Computed values

crystal & symmetry & functional & average volume per atom [Å³ per atom] \\
\hline
Ti6CN5 & Cmmm, No. 65 & SevenNet-0 (machine-learned potential) & 9.7 \\